[r2SCAN meta-GGA] DyRhIn5 intermetallic [P4/mmm]: ħω_p = 4.9 eV, root-mean-square Fermi velocity = 0.82 ×10⁶ m/s, electron–phonon coupling-weighted log-average phonon energy ħω_log = 11 meV, coupling-weighted RMS phonon energy = 13 meV, product λ⟨ω²⟩ of electron-phonon coupling strength and mean-square phonon energy = 50 meV², phonon energy at 50% of the integrated e-ph coupling strength λ = 11 meV